(101)-oriented α-cristobalite SiO₂ with a single-silanol surface concentration of 4.9 × 10¹⁴ cm⁻², O atom (in C2H5Cl2HfO2; bonded to C and Hf; accepting an H bond from O) of the adsorbed product of the step O-HfCl3* + glycol → O-HfCl2(OCH2CH2OH)* + HCl (earlier: HfCl4 binds at O-H and loses Cl as HCl), coverage 0.61 per nm² by r²SCAN on r²SCAN+rVV10 geometries (remark: the product may have lower forms) → Bader charge of O (ground state) -1.19 e, Bader charge of O (with the core hole, counting its charge) -0.70 e, adsorbate's gain of Bader electrons with the core hole (which overstates the charge transfer) 0.15
diamond-cubic Ge (Fd-3m), Mn on Ge's site, net spin 4 μB at charge -1 and 5 μB at charge -2 by DD-r²SCAN + one-dimensional multiphonon theory with HSE06 coupling (remark: other routes probably dominate; such values missed their lab check badly, and real capture can be far faster) → direct multiphonon capture cross-section at 300 K (electron capture at charge -1) 6.8e-21 cm²
bare Ru(0001), tetrakis(dimethylamido)hafnium adsorbed, 1.01 nm² cell by RPBE//r²SCAN+rVV10 (remark: not checked against measurements; crowded by its periodic images) → molecular adsorption energy (negative if bound) 0.35 eV
melt-quenched amorphous InGaZnO₄ (quench rate 270 K/ps), Ga atom (bonded to 5 O; 3.54 Å from the defect) at interstitial H (charge -1; as H on metal; nearest metals Zn at 1.6 Å, In at 1.8 Å, Ga at 2.5 Å, Zn at 3.0 Å and In at 3.2 Å) by r2SCAN (remark: not checked against measurements; a learned potential made the glass; usually not the lowest form at this charge; without the cell's charged background, about 0.2 eV higher per unit of positive charge; with the core hole its sign may differ) → initial-state Ga 1s binding-energy shift (relative to its element's mean in the defect-free film) -0.16 eV, initial-state Ga 1s binding-energy shift (relative to the same atom without the defect) -0.01 eV
chlorinated monoclinic HfO2(-111), with 2.3 terminal Cl and 6.9 bridging Cl per nm², reaction Cl* + MoOCl4 → MoOCl5* (bound by one of its O in the place of that Cl), 1.31 nm² cell by optB88-vdW//r²SCAN+rVV10 (remark: r2SCAN+rVV10 missed its lab check on barriers; includes the strain of a crowded layer) → activation barrier (from the adsorbed state) 0.89 eV, transition-state energy (relative to the separated reactants) 0.18 eV
clean Cu(111), F atom (bonded to 3 Cu of the surface) of reacted FNO (split into F (on Cu) and NO (on Cu)), coverage 1.14 per nm² by PBEsol ΔSCF on r²SCAN+rVV10 geometries (remark: its lab check passed, but had no case like this; other products may be lower) → core-level F 1s binding energy (from the Fermi level, calibrated to one measured line) 683.18 eV
gas-phase reaction Nb(OEt)5 + SiH4 → NbH(OEt)4 + SiH3(OEt) by transition-state theory on r²SCAN-D4//PBE0-D3(BJ) (remark: not checked against measurements; the saddle lies below the separated products; a lower saddle may have been missed) → log10 of the rate per molecule in s⁻¹ under 100 Pa of the co-reactant (200 °C) -1.5, log10 of the rate per molecule in s⁻¹ under 100 Pa of the co-reactant (300 °C) -0.9, log10 of the rate per molecule in s⁻¹ under 100 Pa of the co-reactant (400 °C) -0.5
formation of CoH(CH₃)(CO)₂(NO) from Co(CO)₂(NO) and CH₄ by gas-phase oxidative addition by PW6B95-D3(BJ)//ωB97X-D3(BJ) (remark: the same calculation in ωB97M-V missed its lab check on transition metals' reaction enthalpies; spin-contaminated; a species has a lower, rearranged form; the path may end in a higher isomer of the product) → reaction enthalpy at 298 K 103.7 kJ/mol
HBr/graphene (freestanding), coverage 0.77 per nm², intact by rev-vdW-DF2//r²SCAN+rVV10 (remark: not checked against measurements) → adsorption energy (negative if bound) -0.17 eV
nickel silicide (NiSi) (Pnma), (102) slab, outer planes as cut: Ni/Ni/Si/Ni at depths of 0.0/0.6/1.2/1.3 Å, axes: 5.2 × 3.4 × 5.6 Å by r²SCAN+rVV10//rev-vdW-DF2 (remark: not checked against measurements) → surface energy (at mid-range chemical potentials) 2.51 J/m2
ordered Hf₀.₅Zr₀.₅O₂ (Pc), aluminum substituting for hafnium, polar orthorhombic phase, Hf and Zr in alternate (001) planes, charge +1, spin 1, about C1 symmetry, nucleus: O with 1 Al at 1.94 Å, 1 Zr at 2.41 Å and 1 Hf at 2.57 Å, with the most spin by HSE06 (remark: a lower, rearranged state exists) → principal ¹⁷O hyperfine value (smallest in size) 34.5 MHz, principal ¹⁷O hyperfine value (middle in size) 39.3 MHz, principal ¹⁷O hyperfine value (largest in size) -156 MHz, core-polarization part of the isotropic ¹⁷O hyperfine coupling 57.1 MHz
CH₂OH(a) → CH₂(a) + OH(a) on the molybdenum (110) surface by rev-vdW-DF2 (remark: not checked against measurements) → reaction energy (each species adsorbed separately) -1.65 eV